AlGaMgSSe2Te [P1] by HSE06 => calculated Eg 2.90 eV
ScPtAgIn, (110) film, about 12 Å thick, with Hg for the outermost Ag by PBEsol (remark: doubtful) => near-Fermi-level density of states (DOS, window half-width ≈ 0.2 eV) 0.517 states/eV per atom
Sr2Sb2Te [I4/mmm], (101) surface, 8.3 Å film by MS0 (remark: doubtful: it includes the strain energy of another functional's geometry) => surface energy 0.41 J/m2
Co4NbTi [C2/m], neutral interstitial N atom (N_i), 36-atom cell by PBEsol => max. displacement of host atoms 0.454 Å
Al4O7Sr [C2/c], substitutional Ca impurity at the Sr site (Ca_Sr), 1 in 4 by PBEsol => substitutional energy 0.13 eV
AlAs2Ga5P4(010) [Cm], 11.7 Å film by PBEsol => calculated Eg 0.95 eV
S3TaTeW [Cm] by r2SCAN+rVV10 (remark: doubtful: it includes the strain energy of another functional's geometry) => enthalpy of formation -0.85 eV atom⁻¹
Co4Pd [R-3m], (11-20) surface, 7.6 Å film by HSE06 => calculated Eg 0.00 eV
Ca4LaSr2(11-20) [P3m1], 7.8 Å film by WC => calculated Eg 0.00 eV
CaO4W [C2/c], substitutional Ba impurity at the Ca site (Ba_Ca), 1 in 4 by HSE06 => calculated largest spacing between adjacent energy levels near the Fermi level 5.949 eV, calculated energy gap between occupied and unoccupied states 5.949 eV
AlBi3Cs3Ga2H3 [R3] by HSE06 => electron band mass 0.04 m_0
MoN [P3m1], substitutional In impurity at the Mo site (In_Mo), 1 in 18 by SevenNet-l3i5 (machine-learned potential) => substitutional energy 1.82 eV
N2TiW(11-20) [P3m1], 7.6 Å film by r2SCAN => calculated Eg 0.00 eV
Ba3O9ScZr2 [P-3m1], neutral missing O atom (v_O) (next to 2 Zr), 30-atom cell by PBEsol => near-Fermi-level density of states (DOS, window half-width ≈ 0.4 eV) 0.000 states/eV per atom
L1₂-ordered AgPd3(111), 11.3 Å film by vdW-DF-cx => work function Φ 5.18 eV
Mn3Ge [Pm-3m] by r2SCAN (remark: doubtful) => volume per atom 13.5 Å3/atom
Cu2HfSe2Te [C2/m], (110) surface, 3.8 Å film by r2SCAN+rVV10 => calculated Eg 1.19 eV
PdTi, film with its surfaces parallel to the (100) planes, about 11 Å thick, with Pt for the outermost Pd by PBEsol => work function Φ 4.15 eV
Al3AsGa3Sb5 [Pm], substitutional Sn impurity at the Ga site (Sn_Ga) (site 1 of 3), 1 in 6 by HSE06 => calculated largest spacing between adjacent energy levels near the Fermi level 0.480 eV, calculated energy gap between occupied and unoccupied states 0.000 eV
Pt5Ru(110) [P4/mmm], 5.8 Å film by HSE06 => calculated Eg 0.00 eV
SrCuO2 [Cmcm], N substituting for O (3-fold site), 1 in 16 by HSE06 => near-Fermi-level density of states (DOS, window half-width ≈ 0.4 eV) 0.122 states/eV per atom
Al4As2GaSb3 [Cm] by r2SCAN => directionally averaged hole effective mass (harmonic mean) 0.280 m_0
CaLa2Pd2 [P4/mbm], (100) surface, 11.9 Å film by r2SCAN+SOC (remark: doubtful: it includes the strain energy of another functional's geometry) => surface energy 0.91 J/m2
Mn3Co5Ni2 [P4/mmm], (110) surface, 6.9 Å film by MEAM (force field) (remark: not the ground state) => surface energy 1.90 J/m2